Q: What does DFT-PBEsol give for Co2Si (Pnma) (spins ferromagnetic)?
A: The electronic DOS in a window of about ±0.4 eV centered on the Fermi energy is 1.013 states/eV per atom, the degree of spin polarisation around E_F is -7.09 % and the max. atomic spin moment m_s is 0.332 μB.

Q: What does DFT-r2SCAN give for monoclinic carborundum (SiC) (C2, no. 5)?
A: The electronic DOS in a window of about ±0.4 eV centered on the Fermi energy is 0.135 states/eV per atom.

Task: estimate the DFT (LDA) result for rhombohedral In2CO (R-3m, no. 166) (remark: doubtful).
Answer: electronic DOS in a window of about ±0.4 eV centered on the Fermi energy 0.184 states/eV per atom

Q: What does DFT-PBE give for GeSi11C2 (R3m) (+2.4% biaxial strain in the (0001) plane, other dimensions held)?
A: The electronic DOS in a window of about ±0.4 eV centered on the Fermi energy is 0.071 states/eV per atom.